Computed values

When a freestanding (110)-oriented monoclinic ZrO2 (P21/c) thin film with a thickness of 8 cation layers (after replacement of 1 O with 1 NH per 39 Å² on each of the two surfaces) is calculated with LDA on r2SCAN+rVV10 geometries (remark: not checked against measurements), the surface energy (mean of both faces, relative to the crystal and free NH3 and H2O at 0 K) is 2.02 J/m², the energy relative to the bulk monoclinic (P21/c) phase and free NH3 and H2O at 0 K is 607.2 meV per cation and the energy change from the bare film (per O replaced by NH, taking up NH3 and giving off H2O, negative if favorable) is 1.097 eV. We ran DD-r2SCAN on Ti in an interstitial position (Ti_i) in wurtzite GaN (total spin moment of 1 μB in the +3 charge state and 2 μB in the +2 charge state) (remark: one vibration describes it poorly; such barriers missed their lab check, and real ones can be far lower) and found that its Marcus capture barrier (electron capture at charge +3) is 0.12 eV and its Marcus capture barrier (hole capture at charge +2) is 0.30 eV. When a two-atom system of uncharged Zr and Cd in free space (minimum-energy electronic state among those found) is calculated with scalar-relativistic r2SCAN, the energy of the next electron configuration found above the lowest (1.4 Å apart) is 0.33 eV, the energy of the next electron configuration found above the lowest (1.5 Å apart) is 0.03 eV, the energy of the next electron configuration found above the lowest (1.6 Å apart) is 0.25 eV, the energy of the next electron configuration found above the lowest (1.8 Å apart) is 0.49 eV, the energy of the next electron configuration found above the lowest (2 Å apart) is 0.52 eV and the energy of the next electron configuration found above the lowest (2.2 Å apart) is 0.54 eV. We ran scalar-relativistic CCSD(T) on an isolated pair of neutral Sb and Pt atoms (lowest electronic state found, head-on collision, by centre-of-mass energy) (remark: not checked against measurements) and found that its distance of closest approach (at 300 eV) is 1.017 Å. When a Ga atom (neighbours O at 1.88, 1.89, 1.92 and 2.00 Å; H at 1.70 Å; nearest metal Zn at 3.02 Å; 1.7 Å from the defect) at an O vacancy holding one H (charge -1; as H on metal; the missing O was bonded to 2 In and 2 Ga; nearest metals In at 2.0 Å, In at 2.3 Å, Ga at 2.3 Å, Ga at 2.3 Å and In at 2.9 Å) in a-In–Ga–Zn–O with cation ratio In:Ga:Zn = 3:2:1 is calculated with LAK ΔSCF on r2SCAN geometries (remark: not checked against measurements; a learned potential made the glass; it may ionize in a larger cell; metals trap two of the electrons, and in HSE06 such forms are almost never as stable as charge +1; without the cell's charged background, about 0.2 eV higher per unit of positive charge), the core-level Ga 2p binding-energy shift (relative to its element's mean in the defect-free film) is 0.41 eV. We ran RPBE on Zn solute at the Ru(0001)∥bcc-Ta(110) CSL interface (solute coverage 1 atom per 0.76 nm², 6:5 coincidence cell, 19.5° rotation, Ta strained 0.2% and -1.8%) (remark: the same calculation in r2SCAN missed its lab check; an idealized interface, with no sites tried inside the Ta; the conductor would break within itself first) and found that its Rice-Wang change in the work of separation per solute atom (negative if embrittling) (solute on the Ru fracture surface) is -0.94 eV. When a single Mg atom on free-standing graphene with a V4 pore formed by removing a C atom together with its three nearest neighbours, 6 rim atoms each capped by one H is calculated with rev-vdW-DF2 on r2SCAN+rVV10 geometries (remark: the same calculation in r2SCAN+rVV10 missed its lab check), the binding energy (at its deepest site, against the free atom, positive if bound) is 0.25 eV, the energy relative to the free atom (at the transition state for passing through) is 0.66 eV, the energy relative to an adatom on the pristine sheet (at its deepest site) is -0.10 eV and the energy relative to an adatom on the pristine sheet (at the transition state for passing through) is 0.81 eV. We ran GGA-PBEsol on one Al atom replacing Ru in the Ru(0001)/a-SiO2/Ru(0001) structure with 1.1 added O per nm² (topmost electrode plane facing the oxide at interface 1, 1 O + 9 Ru ligands, Ns = 10.5×10¹³ cm⁻²) (remark: one site in one model; not checked against measurements) and found that its formation energy at the electrode's Fermi level (against fcc Al and hcp Ru) is -1.63 eV. We ran HSE06 on r2SCAN geometries on an O atom (bonded to 2 In, 1 Ga and 1 Zn; 3.26 Å from the defect) at an O vacancy (charge 0; the missing O was bonded to 2 In and 1 Ga; nearest metals Ga at 1.5 Å, In at 1.8 Å, Zn at 3.2 Å, In at 3.3 Å and Zn at 3.4 Å) in a-In–Ga–Zn–O with cation ratio In:Ga:Zn = 5:1:6 (remark: such values missed their lab check; a learned potential made the glass; includes a lasting rearrangement of the glass) and found that its quadrupole coupling C_Q of ¹⁷O is 3.96 MHz. We ran r2SCAN on PBEsol geometries on amorphous PdSi (a-PdSi) (melt-and-quench method) (remark: a learned potential made the glass) and found that its rough share of the projected density of states at the Fermi level (on Pd) is 74 % and its rough share of the projected density of states at the Fermi level (on Si) is 26 %. We ran ωB97M-V//ωB97X-D3(BJ) on gaseous OsMe3 (name: trimethylosmium) and found that its ground-state spin multiplicity is 2. We ran r2SCAN+rVV10 on a freestanding HfO2 membrane with (010) faces and 3 cation layers, derived from the polar oIII polymorph (Pca2_1) (uncapped clean surfaces, c-axis polar) (remark: not checked against measurements; it may have no barrier to the lower form; only metastable) and found that its surface stress along the cell's 5.04 Å edge (positive if tensile) is 0.35 N/m, its surface stress perpendicular to the cell's 5.04 Å edge (positive if tensile) is 2.49 N/m and its magnitude of the shear surface stress along the cell's 5.04 Å edge is 3.92 N/m. We ran ωB97M-V without VV10//ωB97X-D3(BJ) on gaseous Mo(CF3)Cl5 (name: pentachloro(trifluoromethyl)molybdenum) and found that its dipole moment is 0.77 D. When the gas-phase dissociative ionization e⁻ + ZrClBr3 → ZrClBr2⁺ + Br + 2 e⁻ is calculated with CCSD(T)//ωB97X-D3(BJ) (remark: not checked against measurements), the thermochemical threshold energy at 0 K is 11.95 eV. We ran GGA-PBEsol on the (110) face of CoSi2 (CaF2 type, unreconstructed, vicinal of (111), intact Si-Co-Si terrace layer, 3rd lowest-energy edge (PBEsol, midpoint μ), min. CN = 4 at Co, ΔN_Si = −1 per period vs. bulk + terraces) (remark: not checked against measurements) and found that its work function is 4.47 eV. We ran LAK + Landauer transport on the bcc W(110) / 12.3 S atoms per nm² / bcc W(110) junction (listed from the bottom up, close-packed rows parallel) (remark: the same calculation in r2SCAN missed its lab check on sharp joins of pure metals; an idealized interface) and found that its specific resistance is 39.7 fΩ m², its mean electron reflection probability is 96.5 % and its Landauer conductance per area is 0.02433 ×10¹⁵ S/m².